Calculated properties

- InGaZnO4 (amorphous, low density, 5.24 g/cm³), nearest metal to an H on metal at interstitial H (charge -1): HSE06 ΔSCF on r²SCAN geometries (remark: not checked against measurements; a learned potential made the glass; without the cell's charged background, about 0.2 eV higher per unit of positive charge; some sites include a lasting rearrangement of the glass; most sites probably have a lower form) core-level In 3d binding-energy shift (relative to its element's mean in the defect-free film, mean over 10 sites where that is In) -0.27 eV, core-level In 3d binding-energy shift (relative to its element's mean in the defect-free film, lowest of 10 sites where that is In) -0.64 eV, core-level In 3d binding-energy shift (relative to its element's mean in the defect-free film, highest of 10 sites where that is In) 0.46 eV, core-level In 3d binding-energy shift (relative to its element's mean in the defect-free film, mean over the 5 sites where it's bonded to 4 O and 1 H) -0.24 eV, core-level In 3d binding-energy shift (relative to its element's mean in the defect-free film, mean over the 5 sites where it's bonded to 5 O and 1 H) -0.30 eV